Computed values

r2SCAN+rVV10 shifted to the HSE06 gap gives the silver mercury neptunium chloride AgHgNpCl6 [P312, trigonal] a calculated onset above band gap of 0.21 eV, an onset of direct absorption at 10 per μm of 2.16 eV, a direct absorption at 589 nm of 6.1 per μm and an efficiency of an ideal solar cell 0.5 μm thick by direct absorption of 23.1 %.
r2SCAN+rVV10 shifted to the HSE06 gap predicts that the zinc indium aluminum selenide ZnInAlSe4 [I-4, tetragonal] has a calculated onset above band gap of 0.03 eV, an onset of direct absorption at 10 per μm of 3.33 eV, a direct absorption at 589 nm of 0.00 per μm and an efficiency of an ideal solar cell 0.5 μm thick by direct absorption of 10.7 %.
r2SCAN shifted to the HSE06 gap gives the potassium lithium hafnium sulfide K2Li2HfS4 [C2/m, monoclinic] a calculated onset above band gap of 0.09 eV, an onset of direct absorption at 10 per μm of 3.78 eV, a direct absorption at 589 nm of 0.00 per μm and an efficiency of an ideal solar cell 0.5 μm thick by direct absorption of 11.7 %.
r2SCAN+rVV10 shifted to the HSE06 gap gives C7H8CuN4S2 [P-1] a calculated onset above band gap of 0.05 eV, an onset of direct absorption at 10 per μm of 2.98 eV, a direct absorption at 589 nm of 0.00 per μm and an efficiency of an ideal solar cell 0.5 μm thick by direct absorption of 15.1 %.
r2SCAN shifted to the HSE06 gap predicts that KCuZrS3 [Cmcm] has a calculated onset above band gap of 0.05 eV, an onset of direct absorption at 10 per μm of 2.59 eV, a direct absorption at 589 nm of 2.6 per μm and an efficiency of an ideal solar cell 0.5 μm thick by direct absorption of 28.4 %.
r2SCAN+rVV10 shifted to the HSE06 gap gives the barium yttrium selenide BaY2Se4 [Pnma, orthorhombic] a calculated onset above band gap of 0.78 eV, an onset of direct absorption at 10 per μm of 3.56 eV, a direct absorption at 589 nm of 0.00 per μm and an efficiency of an ideal solar cell 0.5 μm thick by direct absorption of 5.6 %.
r2SCAN+rVV10 shifted to the HSE06 gap gives Ba4PSe2Br [P2/m] a calculated onset above band gap of 0.18 eV, an onset of direct absorption at 10 per μm of 2.55 eV, a direct absorption at 589 nm of 7.3 per μm and an efficiency of an ideal solar cell 0.5 μm thick by direct absorption of 28.4 %.
r2SCAN+rVV10 shifted to the HSE06 gap gives the thallium neodymium dysprosium selenide Tl3Nd2DySe6 [C2/m, monoclinic] (remark: 4f levels left out) a calculated onset above band gap of 0.99 eV, an onset of direct absorption at 10 per μm of 3.39 eV, a direct absorption at 589 nm of 0.00 per μm and an efficiency of an ideal solar cell 0.5 μm thick by direct absorption of 5.7 %.
r2SCAN shifted to the HSE06 gap predicts that the Hf-Ni-Al-Bi compound Hf2Ni2AlBi [I-42d, tetragonal] has a calculated onset above band gap of 0.37 eV, an onset of direct absorption at 10 per μm of 1.35 eV, a direct absorption at 589 nm of 49 per μm and an efficiency of an ideal solar cell 0.5 μm thick by direct absorption of 12.0 %.
r2SCAN+rVV10 shifted to the HSE06 gap gives CsPuHCl6 [P1, triclinic] a calculated onset above band gap of 0.06 eV, an onset of direct absorption at 10 per μm of 3.99 eV, a direct absorption at 589 nm of 0.00 per μm and an efficiency of an ideal solar cell 0.5 μm thick by direct absorption of 5.2 %.
r2SCAN+U shifted to the HSE06 gap gives NiFe(PO4)2 [P21/m, monoclinic] a calculated onset above band gap of 0.04 eV, an onset of direct absorption at 10 per μm of 1.51 eV, a direct absorption at 589 nm of 26 per μm and an efficiency of an ideal solar cell 0.5 μm thick by direct absorption of 31.2 %.
r2SCAN shifted to the HSE06 gap + SOC gives the yttrium magnesium neptunium oxide YMgNpO6 [P-31c, trigonal] a calculated onset above band gap of 0.04 eV, an onset of direct absorption at 10 per μm of 4.05 eV, a direct absorption at 589 nm of 0.00 per μm and an efficiency of an ideal solar cell 0.5 μm thick by direct absorption of 8.1 %.
r2SCAN+rVV10 shifted to the HSE06 gap gives CuSnBr3 [C2/m] a calculated onset above band gap of 0.51 eV, an onset of direct absorption at 10 per μm of 3.63 eV, a direct absorption at 589 nm of 0.00 per μm and an efficiency of an ideal solar cell 0.5 μm thick by direct absorption of 4.9 %.
r2SCAN shifted to the HSE06 gap gives the copper gold selenide CuAuSe4 [P21/m, monoclinic] a calculated onset above band gap of 0.76 eV, an onset of direct absorption at 10 per μm of 1.55 eV, a direct absorption at 589 nm of 52 per μm and an efficiency of an ideal solar cell 0.5 μm thick by direct absorption of 7.6 %.
r2SCAN+rVV10 shifted to the HSE06 gap predicts that Ba2HfSe2S2 [I4/mmm] has a calculated onset above band gap of 0.93 eV, an onset of direct absorption at 10 per μm of 2.65 eV, a direct absorption at 589 nm of 0.45 per μm and an efficiency of an ideal solar cell 0.5 μm thick by direct absorption of 14.9 %.
r2SCAN+rVV10 shifted to the HSE06 gap gives Rb2UAs2S6 [C2/m] a calculated onset above band gap of 0.28 eV, an onset of direct absorption at 10 per μm of 2.16 eV, a direct absorption at 589 nm of 3.6 per μm and an efficiency of an ideal solar cell 0.5 μm thick by direct absorption of 18.5 %.
r2SCAN+rVV10 shifted to the HSE06 gap gives the cesium protactinium sulfide Cs2Pa2S5 [Cmce, orthorhombic] a calculated onset above band gap of 0.00 eV, an onset of direct absorption at 10 per μm of 0.75 eV, a direct absorption at 589 nm of 3.7 per μm and an efficiency of an ideal solar cell 0.5 μm thick by direct absorption of 24.3 %.
r2SCAN shifted to the HSE06 gap predicts that the potassium rhodium oxide K3RhO3 [P-1, triclinic] has a calculated onset above band gap of 0.08 eV, an onset of direct absorption at 10 per μm of 4.16 eV, a direct absorption at 589 nm of 0.00 per μm and an efficiency of an ideal solar cell 0.5 μm thick by direct absorption of 7.9 %.
r2SCAN+rVV10 shifted to the HSE06 gap predicts that alpha-K2Te2 has a calculated onset above band gap of 2.02 eV, an onset of direct absorption at 10 per μm of 3.02 eV, a direct absorption at 589 nm of 0.19 per μm and an efficiency of an ideal solar cell 0.5 μm thick by direct absorption of 3.1 %.
r2SCAN shifted to the HSE06 gap gives the yttrium tantalum iridium antimonide YTaIr2Sb2 [Pmn21, orthorhombic] a calculated onset above band gap of 0.48 eV, an onset of direct absorption at 10 per μm of 2.16 eV, a direct absorption at 589 nm of 7.3 per μm and an efficiency of an ideal solar cell 0.5 μm thick by direct absorption of 18.4 %.
r2SCAN shifted to the HSE06 gap predicts that the europium silver tin sulfide EuAg2SnS4 [I222, orthorhombic] has a calculated onset above band gap of 0.58 eV, an onset of direct absorption at 10 per μm of 1.77 eV, a direct absorption at 589 nm of 0.31 per μm and an efficiency of an ideal solar cell 0.5 μm thick by direct absorption of 20.1 %.
r2SCAN+rVV10 shifted to the HSE06 gap gives Tl2NbBr4F2 [I4/mmm, tetragonal] a calculated onset above band gap of 0.36 eV, an onset of direct absorption at 10 per μm of 4.29 eV, a direct absorption at 589 nm of 0.00 per μm and an efficiency of an ideal solar cell 0.5 μm thick by direct absorption of 5.1 %.
r2SCAN+rVV10 shifted to the HSE06 gap predicts that Rb3TiBr7 [Cm] has a calculated onset above band gap of 0.02 eV, an onset of direct absorption at 10 per μm of 2.68 eV, a direct absorption at 589 nm of 0.00 per μm and an efficiency of an ideal solar cell 0.5 μm thick by direct absorption of 10.2 %.
r2SCAN+rVV10 shifted to the HSE06 gap gives Y4N2Te3 [C2/m, monoclinic] a calculated onset above band gap of 0.02 eV, an onset of direct absorption at 10 per μm of 2.80 eV, a direct absorption at 589 nm of 4.2 per μm and an efficiency of an ideal solar cell 0.5 μm thick by direct absorption of 32.1 %.
r2SCAN+U shifted to the HSE06 gap predicts that CsPbNiF6 [P312] has a calculated onset above band gap of 0.37 eV, an onset of direct absorption at 10 per μm of 2.76 eV, a direct absorption at 589 nm of 0.00 per μm and an efficiency of an ideal solar cell 0.5 μm thick by direct absorption of 4.6 %.
r2SCAN shifted to the HSE06 gap predicts that CaNpO4 [C2/m] has a calculated onset above band gap of 0.24 eV, an onset of direct absorption at 10 per μm of 2.71 eV, a direct absorption at 589 nm of 0.00 per μm and an efficiency of an ideal solar cell 0.5 μm thick by direct absorption of 8.2 %.
r2SCAN shifted to the HSE06 gap gives the cesium nickel protactinium sulfide Cs2Ni2PaS4 [C2/m, monoclinic] a calculated onset above band gap of 0.01 eV, an onset of direct absorption at 10 per μm of 0.92 eV, a direct absorption at 589 nm of 22 per μm and an efficiency of an ideal solar cell 0.5 μm thick by direct absorption of 28.6 %.
r2SCAN shifted to the HSE06 gap predicts that the strontium zinc molybdenum nitride Sr2ZnMoN4 [Pmmn, orthorhombic] has a calculated onset above band gap of 0.18 eV, an onset of direct absorption at 10 per μm of 3.84 eV, a direct absorption at 589 nm of 0.00 per μm and an efficiency of an ideal solar cell 0.5 μm thick by direct absorption of 9.4 %.
r2SCAN shifted to the HSE06 gap predicts that the calcium neptunium nitride Ca5NpN5 [C2/m, monoclinic] has a calculated onset above band gap of 0.09 eV, an onset of direct absorption at 10 per μm of 1.87 eV, a direct absorption at 589 nm of 6.8 per μm and an efficiency of an ideal solar cell 0.5 μm thick by direct absorption of 24.9 %.